Computed values

transformation of HCl plus TiF<sub>3</sub>(NH<sub>2</sub>) into NH<sub>3</sub> plus TiF<sub>3</sub>Cl under aqueous conditions, purely implicit solvation in pure water, undissociated molecules at 1 M / ωB97M-V/C-PCM//B3LYP-D4 (remark: checked against only a few measurements) / Δ<sub>r</sub>G(25 °C): -48.8 kJ mol⁻¹
formation of AsH3 and AlBrCl2(H2O) from HBr and AlCl2(AsH2)(H2O) in aqueous solution, undissociated molecules at 1 mol/L in pure water, no explicit solvent / ωB97M-V/C-PCM//B3LYP-D4 (remark: checked against only a few measurements) / Δ<sub>r</sub>G(25 °C): -104.0 kJ mol⁻¹
transformation of HF plus GeF<sub>2</sub>(OH)(SiH<sub>3</sub>) into GeF<sub>3</sub>(OH) plus SiH<sub>4</sub> under aqueous conditions, purely implicit solvation in pure water, undissociated molecules at 1 M / ωB97M-V/SMD//B3LYP-D4 (remark: checked against only a few measurements; the continuum hydrates HF too weakly) / Δ<sub>r</sub>G(25 °C): -13.9 kJ mol⁻¹ / electronic reaction energy: -7.0 kJ mol⁻¹
the aqueous reaction HOCl + SiH(SiH3)2(OSiH3) → HCl + Si(OH)(SiH3)2(OSiH3), undissociated molecules at 1 mol/L in pure water, no explicit solvent / ωB97M-V/SMD//B3LYP-D4 (remark: checked against only a few measurements) / Δ<sub>r</sub>G(25 °C): -346.2 kJ mol⁻¹ / electronic reaction energy: -353.6 kJ mol⁻¹
transformation of H<sub>2</sub>O plus SiF(OH)(GeH<sub>3</sub>)<sub>2</sub> into SiF(OH)<sub>2</sub>(GeH<sub>3</sub>) plus GeH<sub>4</sub> under aqueous conditions, purely implicit solvation in pure water, undissociated molecules at 1 M / LC-ωPBE-D3(BJ)/SMD//B3LYP-D4 (remark: checked against only a few measurements) / Δ<sub>r</sub>G(25 °C): -103.5 kJ mol⁻¹
transformation of H<sub>2</sub>O plus Ge(GeH<sub>3</sub>)<sub>2</sub>(OGeH<sub>3</sub>)<sub>2</sub> into GeH<sub>4</sub> plus Ge(OH)(GeH<sub>3</sub>)(OGeH<sub>3</sub>)<sub>2</sub> under aqueous conditions, purely implicit solvation in pure water, undissociated molecules at 1 M / PBE0-D3(BJ)/SMD//B3LYP-D4 (remark: checked against only a few measurements) / Δ<sub>r</sub>G(25 °C): -13.8 kJ mol⁻¹
the aqueous reaction NH2OH + SiH2(GeH3)2 → SiH(GeH3)2(ONH2) + H2, undissociated molecules at 1 mol/L in pure water, no explicit solvent / LC-ωPBE-D3(BJ)/SMD//B3LYP-D4 (remark: checked against only a few measurements) / Δ<sub>r</sub>G(25 °C): -31.6 kJ mol⁻¹
aqueous reaction H2O + H16GeO2Si9 (SMILES [OH][Ge]1([OH])[SiH]2[SiH2][SiH]3[SiH2][SiH]([SiH2]2)[SiH2][SiH]1[SiH2]3) → H18GeO3Si9 (SMILES [OH][Ge]([OH])([OH])[SiH]1[SiH2][SiH]2[SiH2][SiH2][SiH2][SiH]([SiH2]2)[SiH2]1), purely implicit solvation in pure water, undissociated molecules at 1 M / ωB97M-V/SMD//B3LYP-D4 (remark: checked against only a few measurements) / Δ<sub>r</sub>G(25 °C): 0.7 kJ mol⁻¹ / electronic reaction energy: -22.4 kJ mol⁻¹
transformation of CH<sub>3</sub>C(O)OOH plus SiF<sub>2</sub>(OH)(CH<sub>2</sub>SiH<sub>3</sub>) into CH<sub>3</sub>COOH plus SiF<sub>2</sub>(OH)(OCH<sub>2</sub>SiH<sub>3</sub>) under aqueous conditions, purely implicit solvation in pure water, undissociated molecules at 1 M / ωB97M-V/SMD//B3LYP-D4 (remark: checked against only a few measurements) / Δ<sub>r</sub>G(25 °C): -299.4 kJ mol⁻¹ / electronic reaction energy: -306.3 kJ mol⁻¹
transformation of SiH<sub>2</sub>(CH<sub>3</sub>)<sub>2</sub> plus H<sub>2</sub>O<sub>2</sub> into SiH(OH)(CH<sub>3</sub>)<sub>2</sub> plus H<sub>2</sub>O under aqueous conditions, purely implicit solvation in pure water, undissociated molecules at 1 M / LC-ωPBE-D3(BJ)/SMD//B3LYP-D4 (remark: checked against only a few measurements) / Δ<sub>r</sub>G(25 °C): -430.9 kJ mol⁻¹
transformation of HOCl plus SiH(OH)<sub>3</sub> into HCl plus Si(OH)<sub>4</sub> under aqueous conditions, purely implicit solvation in pure water, undissociated molecules at 1 M / r2SCAN-D4/SMD//B3LYP-D4 (remark: checked against only a few measurements) / Δ<sub>r</sub>G(25 °C): -363.0 kJ mol⁻¹
the aqueous reaction S(O)2(OH)(OOH) + SiH(SiH3)2(OSiH3) → H2SO4 + Si(OH)(SiH3)2(OSiH3), undissociated molecules at 1 mol/L in pure water, no explicit solvent / ωB97M-V/C-PCM//B3LYP-D4 (remark: checked against only a few measurements) / Δ<sub>r</sub>G(25 °C): -449.9 kJ mol⁻¹